capacitor at V = 0 (film: wurtzite AlN (0001), both electrodes: TiN (111) with Ti termination), 8 cation planes thick, rock-salt TiN strained to fit the film, abrupt single-domain model, with 1/3 N removed for each outermost cation at its top interface, polarized away from the top interface, at the interface that the polarization points toward by r2SCAN+rVV10 (remark: not checked against measurements; the film reconstructed here) => areal density of contacts from the film's Al to the electrode's Ti 36.0 per nm², shortest length of contacts from the film's Al to the electrode's Ti 2.89 Å, mean length of contacts from the film's Al to the electrode's Ti 2.89 Å